Computed values

melt-quenched amorphous Zr0.86Ba0.14O1.86 | r2SCAN+rVV10 (remark: a learned potential made the glass) | harmonic heat capacity at 500 K 0.504 J/g·K | harmonic heat capacity at 600 K 0.520 J/g·K
melt-quenched amorphous Ga0.19Sb0.34Te0.47 | r2SCAN with HSE06's shift (remark: a learned potential made the glass; this method failed a lab check: Tauc gap, between like materials) | computed Tauc gap 0.543 eV
melt-quenched amorphous silicon strontium lanthanum oxynitride (Sr/(Si+Sr+La) = 0.24, La/(Si+Sr+La) = 0.17, N/(N+O) = 0.34) | r2SCAN+rVV10 (remark: a learned potential made the glass) | mass density 3.95 g/cm³
melt-quenched amorphous Al0.68Lu0.32O1.5 | r2SCAN+rVV10 (remark: a learned potential made the glass) | high-frequency dielectric constant 3.20 | static relative permittivity 11.4
melt-quenched amorphous Ge0.13Sb0.54Te0.33 | r2SCAN+rVV10 (remark: a learned potential made the glass; this method failed its lab check; its conductivities tend to be low) | thermal conductivity (Allen-Feldman, 600 K) 0.163 W m⁻¹ K⁻¹
melt-quenched amorphous Mo–N (70 at.% Mo and 30 at.% N) | r2SCAN (remark: a learned potential made the glass; some cells are partly ordered; this method failed its lab check) | combined electronic and vibrational thermal conductivity at 100 K 1.91 W m⁻¹ K⁻¹ | combined electronic and vibrational thermal conductivity at 150 K 2.72 W m⁻¹ K⁻¹ | combined electronic and vibrational thermal conductivity at 200 K 3.49 W m⁻¹ K⁻¹ | combined electronic and vibrational thermal conductivity at 250 K 4.25 W m⁻¹ K⁻¹ | combined electronic and vibrational thermal conductivity at 400 K 6.54 W m⁻¹ K⁻¹ | combined electronic and vibrational thermal conductivity at 500 K 8.09 W m⁻¹ K⁻¹
melt-quenched amorphous Ta0.7Hf0.22Nb0.08O2.39 | r2SCAN+rVV10 (remark: a learned potential made the glass) | mean Born charge of Hf 5.44 e | mean Born charge of Nb 5.77 e | mean Born charge of O -2.46 e | mean Born charge of Ta 5.98 e
a-W0.59Mo0.33Ta0.08 | r2SCAN (remark: a learned potential made the glass; some cells are partly ordered) | Kubo–Greenwood electrical resistivity at 300 K 126 uOhm cm
amorphous Ta58Ge31Al11 oxide | r2SCAN+rVV10 (remark: a learned potential made the glass) | high-frequency dielectric constant 3.75 | static relative permittivity 14.1
melt-quenched amorphous C-Si-H (22 at.% Si and 9 at.% H, balance C, ρ = 2.725 g/cm³) | r2SCAN+rVV10 (remark: a learned potential made the glass) | E 290.615 GPa | average coordination number Z 3.630 | bond length averaged over all bonds 1.717 Å | formation energy 0.458 eV atom⁻¹ | P 7.303 GPa
amorphous Ta78Nb12Hf10 oxide | r2SCAN+rVV10 (remark: a learned potential made the glass; this method failed its lab check; its conductivities tend to be low) | harmonic Allen-Feldman heat conductivity at 300 K 0.673 W m⁻¹ K⁻¹ | thermal diffusivity κ/(ρc) at 300 K 0.309 mm²/s
melt-quenched amorphous Hf–Si–N–O (18.2 at.% Hf, 18.2 at.% Si, 18.2 at.% N and 45.5 at.% O), Se-on-Si substitution (SeSi) | HSE06 (remark: this method missed its lab check in oxides; a learned potential made the glass; only 3 of 6 sites gave a value) | std. dev. over sites, vertical level vs. VBM, 0 → -1 0.17 eV
a-Ni0.5Mo0.32W0.18 | r2SCAN (remark: a learned potential made the glass; some cells are partly ordered; not converged) | thermoelectric power (TEP) at 300 K 2.0 μV K⁻¹
melt-quenched amorphous Ga–O (40 at.% Ga and 60 at.% O), Te-on-Ga substitution (TeGa) | HSE06 (remark: this method failed its lab check; a learned potential made the glass) | site-to-site spread (1σ) of the (+3/+2) transition level above the valence band maximum 0.47 eV | site-to-site spread (1σ) of the (+2/+1) transition level above the valence band maximum 0.36 eV | site-to-site spread (1σ) of the (+3/+1) transition level above the valence band maximum 0.40 eV
melt-quenched amorphous silicon barium aluminum oxynitride (Ba/(Si+Ba+Al) = 0.33, Al/(Si+Ba+Al) = 0.1, N/(N+O) = 0.16) | r2SCAN+rVV10 (remark: a learned potential made the glass; this method failed its lab check; its conductivities tend to be low) | harmonic Allen-Feldman heat conductivity at 300 K 0.565 W m⁻¹ K⁻¹ | thermal diffusivity κ/(ρc) at 300 K 0.318 mm²/s
melt-quenched amorphous Ga0.38Bi0.36Te0.26O1.63 | r2SCAN+rVV10 (remark: a learned potential made the glass) | high-frequency dielectric constant 4.42 | static relative permittivity 22.5